DFT results

Within HSE12, the (010) surface of BaGaTaO5 (C2/c) (9.4 Å film) is found to have a calculated lowest direct bandgap of 3.311 eV.